Calculated properties

Formula, Space group, Case, Method, Remark, Result, measured
Al4PAs2Sb, R3m, "neutral aluminum on the antimony site, periodic cell with 32 atoms", DFT (PBEsol), doubtful, net spin magnetisation per cell 0.216 Bohr magnetons; highest spin magnetic moment among all atomic sites 0.017 Bohr magnetons, -
YNi2Si2(100) slab, I4/mmm, 6.0 Å thick, r2SCAN meta-GGA, -, work function Φ 4.2 eV, -
RbAsF6 (rubidium hexafluoroarsenate), R-3, -, PET-MAD-S 1.6+D3(BJ) (machine-learned potential), -, volume per atom 15 Å^3/atom, -
LuNi4As2, P42/mnm, "(001) surface, 3.7 Å film", DFT (PBEsol), -, mean nearest-neighbour (NN) spacing 2.342 Å; separation of the film's two opposite outermost atomic planes 2.544 Å; shortest interatomic distance d_min 2.286 Å, -
KAgTe, P4/nmm, "(100) surface, 14.2 Å film", PBE+D3(BJ), -, CBM depth below vacuum 2.5 eV, -
Hf3ZrO8, P-42m, "neutral hafnium vacancy (site 1 of 2), 24-site supercell, all Δμ = 0 relative to the elemental phases", MACE-MPA-0 (machine-learned potential), -, E_f 16.1 eV, -
TiRuNiAl(110) slab, P4mm, 10.7 Å thick, DFT (PBEsol), -, mean nearest-neighbour (NN) spacing 2.498 Å; separation of the film's two opposite outermost atomic planes 8.757 Å; shortest interatomic distance d_min 2.422 Å, -
rock-salt HfN, Fm-3m, "(001) surface, 9.0 Å film", DFT (PBEsol), -, work function Φ 2.3 eV, HfN (Fm-3m): work function 3.7 eV